Calculated properties

DD-PBE0 run on O interstitial in amorphous In-Ga-Zn-O (In:Ga:Zn = 2:1:1), peroxide configuration when the defect charge is 0, one O coordinated by Ga (2.01 Å) and In (2.18 Å), the other by three In (2.20, 2.21, 2.60 Å) (remark: a learned potential made the glass; not checked against measurements, and a related check on crystals missed; a single hole may be bound too weakly; one site in one model) finished: transition level below conduction band (0/-1) = 0.76 eV, transition level below conduction band (-1/-2) = 1.22 eV, transition level above valence band (0/-1) = 2.56 eV, transition level above valence band (-1/-2) = 2.09 eV
transition-state theory on r2SCAN+rVV10 run on amorphous Si3N4, one Ne atom, at one cell's bottleneck, in a ring of 5 Si and 5 N atoms, centred 1.69 Å from the nearest atom of the undisturbed glass, closest contact Ne to N 2.07 Å (remark: not checked against measurements; a learned potential made the glass; uncertain by an order of magnitude or more; a real film may be far more permeable) finished: log10 of the permeability in mol/(m s Pa) (that cell's, dilute gas, 25 °C) = -83.6, log10 of the permeability in mol/(m s Pa) (that cell's, dilute gas, 200 °C) = -58.0, log10 of the permeability in mol/(m s Pa) (that cell's, dilute gas, 400 °C) = -45.0, log10 of the permeability in mol/(m s Pa) (that cell's, dilute gas, 900 °C) = -31.9
B2GP-PLYP-D3(BJ)//ωB97X-D3(BJ) run on gas-phase electron-impact ion-pair formation Si₂Cl₆ + e⁻ → SiCl₃⁺ + SiCl₃⁻ + e⁻ (remark: not checked against measurements) finished: thermochemical threshold energy at 0 K = 8.29 eV
GGA-PBEsol run on Al on Zr's site in a stack of monoclinic ZrO₂(010) between TiN(001) electrodes with 5.5 more O per nm², site in the monoclinic-phase ZrO₂ film with 7 O bonds, 3.4 Å from the electrode's outermost plane at interface 1, 9.2×10¹³ cm⁻² (remark: one site in one model; the defect moves or rebonds away from this site) finished: number of Bader electrons that the electrode gains from the defect = -0.34, Bader charge of the Al atom = 2.53 e
scalar-relativistic PBE0 run on an isolated pair of neutral Cl and Zn atoms, lowest electronic state found, relative to the separate atoms (remark: not checked against measurements) finished: interaction energy (1.8 Å apart) = -1.052 eV, interaction energy (2 Å apart) = -2.123 eV
LDA on r2SCAN+rVV10 geometries run on 180° domain wall on (010) in ferroelectric orthorhombic Pca2_1 HfO₂ with Al substituted for Hf at the wall, tetragonal mode in phase across the wall, in-register polar layers, -1 charge state, defect position (0, 0, 0) in nonpolar parent cell units, one defect every 53 Å² of wall, non-crossing wall motion (O within its cation tetrahedron) (remark: not checked against measurements) finished: barrier for the same area of wall without the defect = 0.191 eV
LDA run on perovskite-type SrTiO₃ in which zirconium replaces 1 of the titanium atoms in 4 formula units, biaxially strained (001) film, ε = +3%, space group P1 (remark: not checked against measurements; for one orientation of the dopants) finished: strain energy relative to the stress-free cell = 93.2 meV per formula unit, mean in-plane stress (positive if tensile) = 6.5 GPa
r2SCAN on r2SCAN+rVV10 geometries run on (2×2)-O_hcp/Ru(0001) at θ_O = 0.25, adsorbed product of the step TiCl4 → TiCl3* + Cl*, adsorption density 0.99 nm⁻² (remark: the product may have lower forms) finished: work function with the adsorbate = 5.61 eV
r2SCAN+rVV10//rev-vdW-DF2 run on splitting of Ti(NH)I₄* into TiI₄* + NH* on the mixed nitrogen/titanium-terminated TiN(100) surface (remark: this method puts whole depositions too far uphill; an adsorbed state has a lower form, perhaps behind a barrier) finished: reaction energy (each species adsorbed separately) = 2.13 eV
transition-state theory on HSE06-D3(BJ)//r2SCAN+rVV10 run on Si0.5Ge0.5(100)-(2×1), with one Cl on each dimer atom, etch step (*Si)GeCl3 + *Si-Cl → *Si-*Si + GeCl4(g), where the two that stay were already bonded before the step (GeCl4 leaving, with a neighbour's Cl; once the site has reacted with 2 Cl2), at a site where one Ge atom starts bonded to Cl at 2.17, Cl at 2.17, Cl at 2.17, Si at 2.52 Å, 1.22 nm² cell (remark: r2SCAN+rVV10 missed its lab check on barriers; a lower path may exist; includes the strain of a crowded layer; one random arrangement of the alloy) finished: log10 of the rate constant of crossing the barrier in s⁻¹ (25 °C) = 3.7, log10 of the rate constant of crossing the barrier in s⁻¹ (250 °C) = 8.5, log10 of the rate constant of crossing the barrier in s⁻¹ (600 °C) = 11.0
r2SCAN+rVV10//rev-vdW-DF2 run on reaction 4/3 RuAl(s) + RuCl4(g) → 4/3 AlCl3(s) + 7/3 Ru(s) (remark: this method missed its lab check, putting depositions too far uphill) finished: electronic reaction energy = -6.05 eV, reaction free energy with each gas at 1 bar (200 °C) = -4.88 eV, reaction free energy with each gas at 1 bar (300 °C) = -4.65 eV, reaction free energy with each gas at 1 bar (400 °C) = -4.42 eV
harmonic transition-state theory on RPBE//rev-vdW-DF2 run on decomposition of surface-bound HCOOH to surface-bound COOH and H on Rh(111) with 6.0 coadsorbed Cl atoms per nm², 1.01 nm² of surface per periodic cell finished: log10 of the backward rate constant in s⁻¹ (300 °C, per site at unit coverages) = 5.8
r2SCAN ΔSCF on r2SCAN+rVV10 geometries run on hydroxylated m-HfO₂(1̄11) with terminal and bridging OH coverages of 2.3 and 2.3 nm⁻², surface Hf atom (bonded to 6 O and H; 1.7 Å below the adsorbate-free surface's top heavy atom) beside reacted Ta(NMe2)5 (turned into C10H31N5Ta (with H from the slab, on Hf and O)), adsorption density 0.76 nm⁻² (remark: its lab check passed, but had no case like this; other products may be lower; less sure, as electrons probably drifted into a level that the hole pulls down; less sure for a transition metal in a compound) finished: core-level Hf 4f7/2 binding-energy shift (relative to the substrate's own line) = 0.17 eV, final-state (screening) part of the Hf 4f7/2 shift (relative to the substrate's own line) = -0.05 eV
HSE06 on r2SCAN+rVV10 geometries run on isolated slab with 6 metal-atom layers built from bulk ferroelectric Pca21 ZrO₂ in the (001) orientation, polar axis ∥ c, adsorbate-free, P+ and P− faces refer to the as-cut slab (remark: not checked against measurements; the film left that phase as it relaxed, and what it became depends on the search; the k-mesh can miss a band edge) finished: ionisation energy (polarization's positive face) = 8.18 eV, ionisation energy (polarization's negative face) = 8.18 eV, electron affinity (polarization's positive face) = 2.94 eV, electron affinity (polarization's negative face) = 2.94 eV, calculated band gap (counting any surface states) = 5.24 eV
RPBE//rev-vdW-DF2 run on reaction Mo(N(CH3)2)4* → Mo(CH3NCH2)(N(CH3)2)3* + H* on Si-terminated tetragonal MoSi2(112) (remark: the reactant is unbound in this method, so this means little) finished: activation barrier from the adsorbed reactant = 1.28 eV
ωB97M(2)//PBE0-D3(BJ) run on the gas-phase reaction AlMe2(OiPr) + H2O → AlMe2(OH) + iPrOH (remark: not checked against measurements) finished: reaction enthalpy at 298 K = 1.3 kJ/mol